## amorphous SiO2 with a surface OH density of 4.1 nm⁻², band of the Si-O stretch of O bonded to Hf and Si (mixed with the Hf-O stretch of O bonded to Hf and Si; one mode per cell) at the reacting site before the step O-H* + O-HfI3* → (O)2HfI2* + HI (earlier: HfI4 binds at O-H and loses I as HI), slab model with a cell area of 1.5 nm²
DFT-PBEsol results
remark: not checked against measurements; one small patch, and a learned potential made the glass
IR intensity per cell with the field normal to the surface: 340 km/mol